DFT results

r2SCAN+rVV10 predicts that BiS2Tl [R-3m, rhombohedral] has a net magnetization of 0.00 μB/atom.

hybrid DFT (HSE06) predicts that AgScTe2 [P-421m] has a net magnetization of 0.00 μB/atom.

DFT (r2SCAN) gives BeLa2O6Si [Fm-3m, cubic] a net magnetization of 0.00 μB/atom.

r2SCAN+rVV10 predicts that AlF4H2K2Na [I4/mmm, tetragonal] has a net magnetization of 0.00 μB/atom.

DFT (r2SCAN) predicts that NaCaDyZn3O6 [P212121] (remark: 4f moments left out) has a net magnetization of 0.00 μB/atom.

DFT (r2SCAN) gives Bi2O6Zn3 [I-43m, cubic] a net magnetization of 0.00 μB/atom.

DFT (r2SCAN) predicts that ZnBPO [R3m] has a net magnetization of 0.00 μB/atom.

DFT (r2SCAN) gives SSc2Si [Cmcm, orthorhombic] a net magnetization of 0.00 μB/atom.

DFT (r2SCAN) gives Zn2PN3 [Cmc21] a net magnetization of 0.00 μB/atom.

r2SCAN+rVV10 predicts that F3P [Pna21, orthorhombic] has a net magnetization of 0.00 μB/atom.

r2SCAN+rVV10 predicts that Al3B3H3O12Y [R3, rhombohedral] has a net magnetization of 0.00 μB/atom.

DFT (r2SCAN) predicts that Ag6Al4Ge2O12Sr [Cm, monoclinic] has a net magnetization of 0.00 μB/atom.

r2SCAN+rVV10 predicts that YTe3 [P21/m] has a net magnetization of 0.00 μB/atom.

DFT (r2SCAN) predicts that Al5N5Sc [P3m1, trigonal] has a net magnetization of 0.00 μB/atom.

r2SCAN+D4 gives Bi2CdI2 [R-3m] a net magnetization of 0.00 μB/atom.

hybrid DFT (HSE06) gives B2Ir3La [P6/mmm, hexagonal] a net magnetization of 0.00 μB/atom.